Simulation summary

compound	case	functional	remark	log10 relative uptake rate (H-terminated Si vs. SiO2, 150 °C)	log10 relative uptake rate (H-terminated Si vs. SiO2, 250 °C)	log10 relative uptake rate (H-terminated Si vs. SiO2, 350 °C)
dimerized Si(100) (2×1) with one Si-H bond on every dimer atom vs. a-SiO2 with [OH] = 4.1 nm⁻²	initial uptake of dimethylbis(methylcyclopentadienyl)hafnium with no inhibitor, partial pressure of the precursor: 10 Pa	transition-state theory on ωB97M-V//r2SCAN+rVV10 (no better than guessing on published processes)	r2SCAN+rVV10 missed its lab check on sticking probabilities; first steps on ideal surfaces, not a film's selectivity; one patch of a glass that a learned potential made; the slab has a lower form; this approach missed its lab check on selectivity	-11.8	-9.5	-7.9